DFT results

With optB86b-vdW, we obtain for CaNiGa6 (P4/mmm) a density of electronic states g(E) within roughly 0.2 eV on either side of the Fermi level of 0.286 states/eV per atom.
With GGA-PBEsol, we obtain for V2PdN (P63/mmc) a wavenumber of the lowest-lying optical phonon at the Brillouin zone centre (negative if imaginary) of 75.26 cm-1, a basal-plane ρ_e-ph at 300 K of 16.21 μΩ-cm, a ρ_c (phonon-limited, 300 K) of 19.71 μΩ-cm, an electron-phonon mass enhancement parameter λ of 0.378 and a mean free path of electrons at 300 K of 5.742 nm.
With HSE12+SOC, we obtain for ZrPt7 (Fm-3m) a volume per atom of 16 A^3/atom.
Calculations on Cr2Ru (Fd-3m) with HSE06 yield a calculated E_gap of 0.0 eV.
With HSE06, we obtain for In2BiSe (R-3m) a Debye temperature (elastic) of 149.8 K.
Calculations on MnSc2S2Se2 (P1) with LDA+U yield a net magnetization of 0.7 μB/atom.
With GGA-PBEsol, we obtain for Na2YScSe4 (P2/m) an average ε_∞ of 6.769 and a long-wavelength refractive index n_∞ averaged over polarisation directions of 2.602.
Calculations on Mg2Al2Se3Te2 (P-3m1) with r²SCAN+D3(BJ) yield a volume per atom of 26 A^3/atom.